Computed values

At the RPBE on rescaled PBEsol geometries level, the copper impurity atom on the (111) facet of Co [Fm-3m] (unreconstructed stepped (332) surface, 11.3 Å wide terraces, close-packed B steps with triangular microfacets, one step-edge Co replaced by Cu every 7.3 Å along the edge) shows a μ(Cu) of 0.1 μB.